crystal, symmetry, functional, bulk modulus B0 [GPa]
ZnCN₂, I4̄m2, DFT (LDA), 100
ordered CaZn₁.₅Cd₀.₅GaAl, C2, PET-OMat-S (machine-learned potential), 53
LaAl₃C₃, P6₃/mmc, PET-MAD-S 1.6 (machine-learned potential), 139
PbZnSe2, R3m, rVV10, 39